First-principles data

Compound	Symmetry	Theory	Result
KSSbSe	No. 2	r2SCAN+rVV10 shifted to the HSE06 gap	refractive index at 589 nm (at 18° from b) 2.37; refractive index at 589 nm (at 32° from a) 2.99; refractive index at 589 nm (at 10° from c) 3.42
La2Fe2Ge2N	C2/m	DFT-r2SCAN	mean spins with what they induce (Fe) 2.71 μB